SeS in P4/mmm by DFT (PBEsol) (remark: doubtful: the cell and its end members may not have kept one structure) → enthalpy of mixing ΔH_mix with respect to pure Pm-3m selenium and Pm-3m sulfur 9.528 meV per atom